Calculations on a (110)-oriented film of Nb2WMo (about 9 Å thick, with Ta for the outermost Mo) with DFT (r2SCAN) yield a N(E) within ~0.2 eV of E_F of 0.835 states/eV per atom. With DFT (PBEsol), we obtain for the (10-10) face of YZn2Ga in No. 194 (7.4 Å film) a N(E) within ~0.2 eV of E_F of 0.499 states/eV per atom. With rev-vdW-DF2, we obtain for the (110) face of CaPtPdIn in No. 216 (4.7 Å film) (remark: doubtful) a N(E) within ~0.2 eV of E_F of 0.332 states/eV per atom. Calculations on the (110) face of Sc2Cu2Sn in No. 65 (15.8 Å film) with DFT (r2SCAN) yield a N(E) within ~0.2 eV of E_F of 0.731 states/eV per atom.